Calculated properties

r2SCAN+rVV10 run on TbSb2 [Cmce] finished: L* value = 72, CIELAB a* (+ red, − green) = 3, CIELAB b* (+ yellow, − blue) = 2, CIELAB chroma C* = 4
r2SCAN+U run on monoclinic ScCeNa₂Cl₈ [P2/m, no. 10] finished: formation energy from the elements = -2.4 eV/atom
r2SCAN+U run on monoclinic PdNiLi₄O₆ [C2, no. 5] finished: formation energy from the elements = -1.6 eV/atom
DFT (r2SCAN) run on Sc4CPSe2 [P2/m] finished: C11 = 208 GPa, C12 = 53.2 GPa, C13 = 58.4 GPa, C22 = 207 GPa, C23 = 59.6 GPa, C33 = 196 GPa
hybrid DFT (HSE06) run on monoclinic NaKTeO₄ [P2₁/m, no. 11] finished: theoretical smallest direct band-gap energy Eg,dir = 4.60 eV, theoretical band gap with SOC = 4.61 eV, theoretical min. direct gap (incl. SOC) = 4.61 eV
DFT (r2SCAN) run on Sc9Mg3O2 [P-3m1] finished: average net Bader charge per Sc atom = 0.34 e, average net Bader charge per Mg atom = 0.61 e, average net Bader charge per O atom = -1.64 e
r2SCAN+rVV10 run on monoclinic Pa₂Tl₃RbSe₆ [C2/m, no. 12] finished: average atomic basin volume of rubidium from Bader analysis = 26.9 Å^3, average atomic basin volume of thallium from Bader analysis = 32.9 Å^3, average atomic basin volume of protactinium from Bader analysis = 22.1 Å^3, average atomic basin volume of selenium from Bader analysis = 35.2 Å^3
r2SCAN+rVV10 shifted to the HSE06 gap run on orthorhombic HgYCsSe₃ [Cmcm, no. 63] finished: na(589 nm) = 2.65, refractive index nb at 589 nm = 2.48, refractive index along the c axis at 589 nm = 2.77
r2SCAN+U run on Zn2MnO4 [P4322] finished: net magnetization = 0.0 μ_B/atom
r2SCAN+U run on monoclinic V₃HfO₉ [Cc, no. 9] finished: electric field gradient Vzz at Hf = -3.81 ×10²¹ V/m², EFG asymmetry (Hf) = 0.52, size of the Hf NMR quadrupolar coupling CQ = 310 MHz, highest nuclear quadrupole resonance frequency of hafnium = 64.6 MHz
r2SCAN+rVV10 run on LaAg2Sb2 [Cmcm] finished: interband ε2 averaged over 800–2500 nm = 21
DFT (r2SCAN) run on hexagonal GaCu₆Si [P6̄m2, no. 187] finished: formation energy from the elements = -0.1 eV/atom
r2SCAN+U run on CsSn2MoF8 [P-1] finished: hole mass 22° off the (010) normal = 1.8 m₀, hole effective mass at 7 degrees from the crystallographic c direction = 3.0 m₀, effective mass of holes at an angle of 19° to [110] = 9.4 m₀
DFT (r2SCAN) run on tetragonal ordered Ti₂Ge₀.₅Si₀.₅ [P4/mcc, no. 124] finished: electric field gradient Vzz at Ti = 1.25 ×10²¹ V/m², EFG asymmetry (Ti) = 0.83, size of the Ti NMR quadrupolar coupling CQ = 7.49 MHz, highest nuclear quadrupole resonance frequency of titanium = 1.48 MHz, electric field gradient Vzz at Ge = 11.8 ×10²¹ V/m², EFG asymmetry (Ge) = 0.00
r2SCAN+rVV10 run on Na4MnPu3Se8 [R-3m] finished: electric field gradient Vzz at Mn = 0.29 ×10²¹ V/m², EFG asymmetry (Mn) = 0.00, size of the Mn NMR quadrupolar coupling CQ = 2.28 MHz, highest nuclear quadrupole resonance frequency of manganese = 0.685 MHz
r2SCAN+U run on triclinic FeCu₂SbO₆ [P1, no. 1] finished: effective mass mn* for electrons 7° away from [111] = 7.2 m₀, effective mass mn* for electrons 22° away from [011̄] = 22 m₀, effective mass mn* for electrons 28° away from [101̄] = 28 m₀
DFT (r2SCAN) run on Cs2KCo(CN)6 [P21/c] finished: average atomic basin volume of cesium from Bader analysis = 40.1 Å^3, average atomic basin volume of potassium from Bader analysis = 21.0 Å^3, average atomic basin volume of cobalt from Bader analysis = 7.7 Å^3, average atomic basin volume of carbon from Bader analysis = 10.6 Å^3, average atomic basin volume of nitrogen from Bader analysis = 24.6 Å^3
DFT (r2SCAN) run on Sr4PtZn3 [Pmm2] finished: ε″ (interband, 0.5 eV) = 70, ε″ (interband, 0.75 eV) = 45, ε″ (interband, 1 eV) = 29, ε″ (interband, 1.25 eV) = 17, ε″ (interband, 1.5 eV) = 14, ε″ (interband, 2 eV) = 8.5
hybrid DFT (HSE06) run on monoclinic Bi₂Pt₂Ca [P2₁/m, no. 11] finished: theoretical band gap with SOC = 0.00 eV
r2SCAN+rVV10 shifted to the HSE06 gap run on tetragonal Cs₂SeBr₂F₄ [I4/mmm, no. 139] finished: static refractive index n(0) = 2.19, ion-clamped dielectric constant = 4.78, birefringence in the long-wavelength limit = 1.124, birefringence at 589 nm = 3.385, direct absorption edge (α = 1 μm⁻¹) = 2.27 eV, theoretical absorption onset energy minus bandgap = 0.00 eV
DFT (r2SCAN) run on EuH2SiO4 [I-42d] finished: average atomic basin volume of europium from Bader analysis = 18.3 Å^3, average atomic basin volume of hydrogen from Bader analysis = 1.1 Å^3, average atomic basin volume of silicon from Bader analysis = 2.8 Å^3, average atomic basin volume of oxygen from Bader analysis = 15.3 Å^3
DFT (r2SCAN) run on orthorhombic AlRh₂Ca₂ [Immm, no. 71] finished: Rh 4d orbital occupancy per atom = 8.8, centre of gravity of the occupied Rh 4d states with respect to the Fermi energy = -2.11 eV, Al 3p orbital occupancy per atom = 2.2, centre of gravity of the occupied Al 3p states with respect to the Fermi energy = -2.85 eV
r2SCAN+rVV10 run on orthorhombic BaS₃ [P2₁2₁2, no. 18] finished: energy separation ΔE to the next valence band = 0.00 eV
DFT (r2SCAN) run on Nb5Si2P [I4/mcm] finished: ε″ (interband, 0.5 eV) = 89, ε″ (interband, 0.75 eV) = 60, ε″ (interband, 1 eV) = 37, ε″ (interband, 1.25 eV) = 28, ε″ (interband, 1.5 eV) = 20, ε″ (interband, 2 eV) = 18